DFT results

RbKCaH₄ in I4mm, tetragonal, (100) slab, 11.0 Å thick film | GGA-PBEsol | ionization potential 3.92 eV
SrHOI in Pnma, orthorhombic, (110) slab, 9.2 Å thick film | r²SCAN | ionization potential 6.04 eV